DFT results

| Compound | Space group | Method | Bulk modulus [GPa] |
|---|---|---|---|
| Nb4Pd7Mo8Se8S16 | R3m | r2SCAN meta-GGA | 87 |
| Nb24As17S10 | Cm | r2SCAN meta-GGA | 142 |
| Sr₃Sn₂Se₂S₃ | R3̄m | r2SCAN meta-GGA | 52 |
| Ir3PtGaGe3 | Pm | r2SCAN meta-GGA | 163 |
| La₂Ir₅Ga₂ | R3̄m | r2SCAN meta-GGA | 185 |
| Lu15In4ZrN20 | R3m | r2SCAN meta-GGA | 191 |
| BeHfTe | Cmcm | r2SCAN+rVV10 | 53 |
| Y₂AlN₃ | Pnma | r2SCAN meta-GGA | 135 |
| CsLaSi₂Te₂O₁₂ | P3̄ | r2SCAN+rVV10 | 95 |
| Pd₄Pt₂Au₃Bi | Imm2 | r2SCAN+rVV10 | 181 |
| LiLu₂AgTe₄ | P4̄ | r2SCAN+rVV10 | 48 |
| MgAl₆As₄Se₄ | F4̄3m | r2SCAN+rVV10 | 61 |
| Sc₂HfPt₃SnSb₂ | P4̄m2 | r2SCAN+rVV10 | 136 |
| AcSnGe | Cmcm | DFT-LDA | 64 |
| Cs₂LuF₅ | Cmcm | r2SCAN meta-GGA | 30 |
| Hf₂NiRuSb₂ | I4̄2d | r2SCAN meta-GGA | 148 |